Compound; Space group; Method; Remark; Magnetic moment [μB/atom]
BaAc2Te4; I-42d; r2SCAN+rVV10; -; 0.00
Ca9As2Se6; Cmcm; r2SCAN; -; 0.00
hexagonal Hf5Sn2N4; P6_3/mmc; r2SCAN; -; 0.00
alpha-HfNI; -; HSEsol; -; 0.00
orthorhombic LiMgMnIn12Ga2As16; Fmm2; r2SCAN+rVV10; the magnetic order is undecided; 0.12
CaBe2Ge2-type HoIr2Si2; -; r2SCAN; 4f moments left out; 0.00
tetragonal Rh3Ir5; P4/mmm; r2SCAN; -; 0.00
monoclinic Rb8Zn4Ge4O15(O2); P2_1; r2SCAN; -; 0.00
dimorphite (As4S3); Pnma; r2SCAN+rVV10; -; 0.00
Li2CaBr4; C2/m; r2SCAN; -; 0.00
orthorhombic CsCeZnSe2S; Cmcm; r2SCAN; -; 0.00
monoclinic TlSi3P2; C2/m; r2SCAN+rVV10; -; 0.00